Computed values

Compound & Space group & Case & Theory & Remark & Result \\
\hline
Ag$_{2}$PdMg$_{4}$ & R$\bar{3}$m & - & LDA & - & density of states within about 0.2 eV of the Fermi energy 0.357 states/eV per atom \\
SnBa$_{5}$S$_{6}$ & C2/m & +3% biaxial strain in the (100) plane & r2SCAN & - & mean atomic volume 32.6 Å^3/atom \\
PtSr$_{2}$Ge & R3m & - & LDA & - & lowest zone-center optical phonon frequency (negative if imaginary) 79.09 cm-1 \\
C8H2F4O4 & C2/m & at 4.5 GPa & r2SCAN & doubtful & hole effective mass (harmonic mean over directions) 4.151 m0 \\